DFT results

compound; space group; functional; density [g/cm³]; states at Fermi level [per eV per atom]
Ni2Ag15O3; P-3m1; DFT (PBEsol); 10.01; 0.37